Simulation summary

According to r2SCAN+D3(BJ)-ATM, the (110) surface of IrPtSi in F-43m (8.0 Å film) has an electronic DOS in a window of about ±0.2 eV centered on the Fermi energy of 0.483 states/eV per atom.

According to r²SCAN, the SnZr4C2Se (11-20) surface in P-6m2 (6.8 Å film) has an electronic DOS in a window of about ±0.2 eV centered on the Fermi energy of 0.585 states/eV per atom.

According to r2SCAN+rVV10, Al2CuNi2Ti in Amm2 has an electronic DOS in a window of about ±0.2 eV centered on the Fermi energy of 0.664 states/eV per atom.

According to HSE12s, a (010) slab of Ir2CaB2 (about 9 Å thick) has an electronic DOS in a window of about ±0.2 eV centered on the Fermi energy of 0.302 states/eV per atom.

According to r²SCAN, Co6Hf2B in Fm-3m has an electronic DOS in a window of about ±0.2 eV centered on the Fermi energy of 0.287 states/eV per atom, a spin polarization near the Fermi level of -84.49 % and a maximum atom-resolved spin moment of 0.714 μ_B.

According to WC, L12 NiFe3 in Pm-3m has an electronic DOS in a window of about ±0.2 eV centered on the Fermi energy of 1.500 states/eV per atom, a spin polarization near the Fermi level of 24.30 % and a maximum atom-resolved spin moment of 1.789 μ_B.

According to r²SCAN, the (110) surface of TiPdZn2 in F-43m (4.3 Å film) (remark: doubtful) has an electronic DOS in a window of about ±0.2 eV centered on the Fermi energy of 0.838 states/eV per atom.

According to HSE06, the (11-20) surface of LaRhGe in P63/mmc (8.5 Å film) has an electronic DOS in a window of about ±0.2 eV centered on the Fermi energy of 0.402 states/eV per atom.

According to HSE06, the Au5Ta (110) surface in P4/mmm (4.1 Å film) has an electronic DOS in a window of about ±0.2 eV centered on the Fermi energy of 0.422 states/eV per atom.

At the vdW-DF3-opt1 level, the (0001) surface of D024 TiPt3 in P63/mmc (11.2 Å film) shows an electronic DOS in a window of about ±0.2 eV centered on the Fermi energy of 0.588 states/eV per atom.

According to SCAN+rVV10, the IrTaHf2 (110) surface in P4/mmm (9.2 Å film) has an electronic DOS in a window of about ±0.2 eV centered on the Fermi energy of 0.793 states/eV per atom.

According to r2SCAN+SOC, the PtTa8 (100) surface in I4/mmm (9.6 Å film) has an electronic DOS in a window of about ±0.2 eV centered on the Fermi energy of 1.037 states/eV per atom.

According to HSE06, Ti2TaCo3 in P4/mmm has an electronic DOS in a window of about ±0.2 eV centered on the Fermi energy of 0.631 states/eV per atom.

At the GGA-PBEsol level, the SnAgMg (110) surface in F-43m (9.1 Å film) shows an electronic DOS in a window of about ±0.2 eV centered on the Fermi energy of 0.584 states/eV per atom.

At the r²SCAN level, the Fe4RuZr5 (110) surface in P4/mmm (8.9 Å film) shows an electronic DOS in a window of about ±0.2 eV centered on the Fermi energy of 0.870 states/eV per atom, a spin polarization near the Fermi level of -39.37 % and a maximum atom-resolved spin moment of 2.605 μ_B.

At the r2SCAN+SOC level, the (11-20) surface of HfTiN in P3m1 (15.5 Å film) shows an electronic DOS in a window of about ±0.2 eV centered on the Fermi energy of 0.717 states/eV per atom.

At the HSEsol level, the Ni5Pt4 (100) surface in I4/mmm (7.8 Å film) (remark: doubtful: the cells may be in different spin or electronic states, so their differences needn't come from the stated change) shows an electronic DOS in a window of about ±0.2 eV centered on the Fermi energy of 0.260 states/eV per atom, a spin polarization near the Fermi level of -17.98 % and a maximum atom-resolved spin moment of 1.289 μ_B.

According to LDA, Ti3Cu2 in I4/mmm has an electronic DOS in a window of about ±0.2 eV centered on the Fermi energy of 1.092 states/eV per atom.

At the HSE12s level, the Pd4SrSi2 (001) surface in P42/mnm (7.5 Å film) shows an electronic DOS in a window of about ±0.2 eV centered on the Fermi energy of 0.308 states/eV per atom.

According to GGA-PBEsol, the (100) surface of MgHf2In3 in Cmmm (4.2 Å film) has an electronic DOS in a window of about ±0.2 eV centered on the Fermi energy of 1.015 states/eV per atom.

According to HSE06, a (101) slab of Al2Rh3W (about 11 Å thick ({301} on the underlying tetragonal axes), with Ga for the outermost Al) has an electronic DOS in a window of about ±0.2 eV centered on the Fermi energy of 0.269 states/eV per atom.

At the HISS level, the CuYP (11-20) surface in P-6m2 (5.8 Å film) shows an electronic DOS in a window of about ±0.2 eV centered on the Fermi energy of 0.353 states/eV per atom.

At the HSE06 level, the NbTa2TiC4 (110) surface in P4/mmm (11.0 Å film) shows an electronic DOS in a window of about ±0.2 eV centered on the Fermi energy of 0.306 states/eV per atom.

According to GGA-PBEsol, the Pd4Pt4Mg (100) surface in I4/mmm (8.3 Å film) has an electronic DOS in a window of about ±0.2 eV centered on the Fermi energy of 1.570 states/eV per atom.

At the r²SCAN level, the (0001) surface of Pd3Se2 in R32 (7.8 Å film) shows an electronic DOS in a window of about ±0.2 eV centered on the Fermi energy of 0.925 states/eV per atom.

At the HSEsol level, the GaCoMn (110) surface in I4mm (4.2 Å film) shows an electronic DOS in a window of about ±0.2 eV centered on the Fermi energy of 0.324 states/eV per atom, a spin polarization near the Fermi level of 17.26 % and a maximum atom-resolved spin moment of 3.879 μ_B.

At the GGA-PBEsol level, SnV in I4/mmm shows an electronic DOS in a window of about ±0.2 eV centered on the Fermi energy of 0.742 states/eV per atom and a mean Fermi speed of 3.093 10⁵ m/s.

According to r²SCAN, the AgMg2BaSi (100) surface in I4mm (4.5 Å film) has an electronic DOS in a window of about ±0.2 eV centered on the Fermi energy of 0.473 states/eV per atom.

At the r²SCAN level, the Al2NbZr3C2 (11-20) surface in P3m1 (4.8 Å film) shows an electronic DOS in a window of about ±0.2 eV centered on the Fermi energy of 0.643 states/eV per atom.

According to LDA, a (10-10) film of Zr6VGa2 (about 13 Å thick (on the ordered crystal's own axes), with In for the outermost Ga) has an electronic DOS in a window of about ±0.2 eV centered on the Fermi energy of 1.191 states/eV per atom.

According to r²SCAN, the Sc6As5Se (010) surface in C2/m (5.7 Å film) has an electronic DOS in a window of about ±0.2 eV centered on the Fermi energy of 0.461 states/eV per atom.

At the HSE06 level, the Sc4AsSe4 (110) surface in I4/m (18.0 Å film) shows an electronic DOS in a window of about ±0.2 eV centered on the Fermi energy of 0.273 states/eV per atom.